Computed values

Q: What does PBEsol give for the (10-10) surface of UCoAl (space group P-62m) (16.7 Å film)?
A: The average nearest-neighbor distance is 2.530 Å, the slab thickness between the outermost nuclei is 15.47 Å and the shortest interatomic distance is 2.406 Å.

Task: estimate the r²SCAN result for a (100) slab of Ga₅Co₂La (space group #71) (thickness t = 9.9 Å).
Answer: average nearest-neighbor distance 2.436 Å, slab thickness between the outermost nuclei 8.327 Å and shortest interatomic distance 2.262 Å

Task: estimate the r²SCAN+rVV10 result for an ultrathin sheet of MoCu₂Se₄ (space group #121) (3-layer-thick film).
Answer: average nearest-neighbor distance 2.373 Å, distance between the outermost atomic planes 13.55 Å and average layer-to-layer distance 5.373 Å

Task: estimate the PBEsol result for the (001) surface of LaPtAl (space group Pnma) (7.8 Å film).
Answer: average nearest-neighbor distance 2.647 Å, slab thickness between the outermost nuclei 6.939 Å and shortest interatomic distance 2.535 Å

Task: estimate the r²SCAN result for a (110) slab of CuAg₃La₄ (space group #123) (thickness t = 7.8 Å).
Answer: average nearest-neighbor distance 3.137 Å, slab thickness between the outermost nuclei 5.453 Å and shortest interatomic distance 2.924 Å

Task: estimate the r²SCAN result for the (110) surface of YAlC (space group Cmcm) (16.2 Å film).
Answer: average nearest-neighbor distance 2.154 Å, slab thickness between the outermost nuclei 15.35 Å and shortest interatomic distance 1.970 Å

Q: What does PBEsol give for a (100) slab of AgNiSrGe (space group #129) (thickness t = 5.9 Å)?
A: The average nearest-neighbor distance is 2.582 Å, the slab thickness between the outermost nuclei is 5.406 Å and the shortest interatomic distance is 2.292 Å.

Task: estimate the r²SCAN result for the (101) surface of WRh (space group P4/mmm) (4.5 Å film).
Answer: average nearest-neighbor distance 2.564 Å, slab thickness between the outermost nuclei 2.264 Å and shortest interatomic distance 2.546 Å

Q: What does r²SCAN give for a (101̄1) slab of ZnNi₄ (space group #166) (thickness t = 6.5 Å)?
A: The average nearest-neighbor distance is 2.393 Å, the slab thickness between the outermost nuclei is 5.505 Å and the shortest interatomic distance is 2.367 Å.

Q: What does PBEsol give for a (100) film of Mg2Zn2Al (about 13 Å thick (on the ordered crystal's own axes), with Ca for the outermost Mg)?
A: The average nearest-neighbor distance is 2.642 Å, the distance between the outermost atomic planes is 12.62 Å and the nearest-neighbor distance between a substituted site and the rest of the film is 3.025 Å.

Task: estimate the r²SCAN result for a (010) slab of HgCu₂SiSeTe₃ (space group #8) (thickness t = 8.5 Å).
Answer: average nearest-neighbor distance 2.452 Å, slab thickness between the outermost nuclei 8.580 Å and shortest interatomic distance 2.271 Å

Q: What does HSE06 give for the (11-20) surface of KAgF6 (space group R-3m) (11.5 Å film)?
A: The average nearest-neighbor distance is 2.003 Å, the slab thickness between the outermost nuclei is 10.53 Å and the shortest interatomic distance is 1.873 Å.

Task: estimate the PBEsol result for a (010)-oriented slab of Zn₅Co₂La (≈7-Å-thick layer with the outermost Zn substituted by Ag, indices in the ordered crystal's lattice basis).
Answer: average nearest-neighbor distance 2.499 Å, distance between the outermost atomic planes 6.442 Å and nearest-neighbor distance between a substituted site and the rest of the film 2.626 Å

Task: estimate the HSE06 result for a (100) slab of AuCuRb₂Cl₆ (space group #139) (thickness t = 3.5 Å).
Answer: average nearest-neighbor distance 2.461 Å, slab thickness between the outermost nuclei 3.224 Å and shortest interatomic distance 2.098 Å

Q: What does PBEsol give for a (100) slab of NiCo₃ (space group #139) (thickness t = 5.2 Å)?
A: The average nearest-neighbor distance is 2.409 Å, the slab thickness between the outermost nuclei is 3.401 Å and the shortest interatomic distance is 2.397 Å.

Q: What does HSE06+D3 give for an ultrathin sheet of YTeBr (space group #59) (1 ML)?
A: The average nearest-neighbor distance is 2.890 Å, the distance between the outermost atomic planes is 6.143 Å, the unit-cell parameter a is 4.221 Å and the unit-cell parameter b is 6.084 Å.

Task: estimate the r²SCAN result for a (110) slab of Ru₃Nb₂Ti (space group #123) (thickness t = 6.4 Å).
Answer: average nearest-neighbor distance 2.646 Å, slab thickness between the outermost nuclei 4.601 Å and shortest interatomic distance 2.574 Å

Task: estimate the PBEsol result for a (110) slab of NiCoFe₃Mn (space group #99) (thickness t = 3.5 Å).
Answer: average nearest-neighbor distance 2.388 Å, slab thickness between the outermost nuclei 1.993 Å and shortest interatomic distance 2.322 Å

Q: What does HSE06 give for a (110) slab of scandium niobate (space group #12) (thickness t = 7.4 Å)?
A: The average nearest-neighbor distance is 1.895 Å, the slab thickness between the outermost nuclei is 6.509 Å and the shortest interatomic distance is 1.818 Å.

Q: What does r²SCAN give for the (010) surface of Sc6GeSe2S3 (space group C2/m) (11.2 Å film)?
A: The average nearest-neighbor distance is 2.582 Å, the slab thickness between the outermost nuclei is 9.771 Å and the shortest interatomic distance is 2.483 Å.

Q: What does r²SCAN give for the (001) surface of SrNiO3 (space group Pnma) (8.0 Å film)?
A: The average nearest-neighbor distance is 1.961 Å, the slab thickness between the outermost nuclei is 7.575 Å and the shortest interatomic distance is 1.716 Å.

Task: estimate the HSE06 result for a (100) slab of melilite-type CuBa₂Ge₂O₇ (thickness t = 4.2 Å).
Answer: average nearest-neighbor distance 1.910 Å, slab thickness between the outermost nuclei 2.657 Å and shortest interatomic distance 1.723 Å

Q: What does HSE06 give for a (100) slab of Zn₄HgSTe₄ (space group #44) (thickness t = 6.4 Å)?
A: The average nearest-neighbor distance is 2.513 Å, the slab thickness between the outermost nuclei is 4.695 Å and the shortest interatomic distance is 2.269 Å.

Task: estimate the PBEsol result for a (110) slab of IrMnCrSi (space group #216) (thickness t = 6.2 Å) (remark: doubtful).
Answer: average nearest-neighbor distance 2.474 Å, slab thickness between the outermost nuclei 4.330 Å and shortest interatomic distance 2.433 Å